{"formula": "HfTiMo2Si4", "sg": "Pm", "xc": "HSE06", "remark": "doubtful: it includes the strain energy of another functional's geometry", "formation energy per atom [eV/atom]": -0.54}
{"formula": "Pb₂CdSnTe₄", "sg": "P2/m", "xc": "BEEF-vdW", "calculated electronic band gap [eV]": 0.00}